Simulation summary

HfZr2SiO8 [P-4m2]; PW91; electron effective mass: 0.40 mₑ
Ru2LaNaO6 [I-42m], (001) biaxial strain, ε = +0.8%; PBE; cell volume per atom: 12.1 Å3/atom
Tl3BrI2 [P4/mmm]; PBEsol (remark: doubtful); hole eff. mass (directional harmonic avg.): 0.317 mₑ
VHfO4 [Pc]; HSEsol; net spin moment: 0.17 Bohr magnetons per atom
Al4NiRu [R-3m]; SevenNet-l3i5 (machine-learned potential); ΔEf: -0.41 eV per atom
CSi3 [P-4m2], under +1.5% shear between [100] and [001]; PET-MAD-S 1.6 (machine-learned potential); E_strained − E_unstrained: 1.218 meV per atom; shearing stress: 1.736 GPa
MoSSe, nanosheet, under an in-plane biaxial strain of +3%; rSCAN; electron effective mass: 0.42 mₑ
LiHZnP2O7 [P-1]; MACE-MPA-0 (machine-learned potential); ΔEf: -2.14 eV per atom